When a Ga vacancy near the interface of Al2SiO5 on GaN(0001) (3.5 Å into the GaN from interface 1, the Ga face, (0001), of GaN against Al2SiO5) is calculated with r2SCAN (remark: one site in one model; a metastable level in HSE06; the same calculation in HSE06 missed its lab check), the Fermi level position above the GaN VBM where the stable charge state changes between 0 and -1 is 1.04 eV and the Fermi level position above the GaN VBM where the stable charge state changes between -1 and -2 is 1.40 eV.
We ran HISS on C on N's site near the interface of SiO2 on the polar faces of GaN (3.9 Å into the GaN from interface 1, the Ga face, (0001), of GaN against SiO2) (remark: one site in one model; the same calculation in HSE06 missed its lab check) and found that its Fermi level position above the GaN VBM where the stable charge state changes between +1 and 0 is 0.41 eV and its Fermi level position above the GaN VBM where the stable charge state changes between 0 and -1 is 1.18 eV.
When an N vacancy with added F near the interface of Si3N4 on the polar faces of GaN (3.9 Å into the GaN from interface 1, the Ga face, (0001), of GaN against Si3N4) is calculated with HSE06 (remark: one site in one model; this method missed its lab check), the Fermi level position above the GaN VBM where the stable charge state changes between +2 and 0 is 2.53 eV.
When a Ga vacancy with added 3 H near the interface of Al2O3 on GaN(0001) (0.8 Å into the GaN from interface 1, the Ga face, (0001), of GaN against Al2O3) is calculated with HSE06 (remark: one site in one model; one charge is only metastable; includes a wider rearrangement of the stack; this method missed its lab check), the Fermi level position above the GaN VBM where the stable charge state changes between +2 and +1 is -0.43 eV.